DFT results

DFT-r2SCAN gives RbCdAlF6 (F-43m) a mean atomic volume of 15 A^3/atom.